Calculated properties

clean tungsten (110) versus OH-terminated amorphous SiO2 (4.1 OH/nm²), initial uptake of bis(cyclopentadienyl)dimethylhafnium after the inhibitor acetic acid (100 Pa; a layer with a one-molecule gap in each cell wherever it stays), precursor gas at 10 Pa / transition-state theory on rev-vdW-DF2//r²SCAN+rVV10 (no better than guessing on published processes) (remark: this method missed its lab check on sticking probabilities; first steps on ideal surfaces, not a film's selectivity; one patch of a glass that a learned potential made; the slab has a lower form; this approach missed its lab check on selectivity; uptake on SiO2 may be too low; uptake on W(110) may be too low) / log10[uptake rate on W(110) / uptake rate on SiO2] at 150 °C -44.7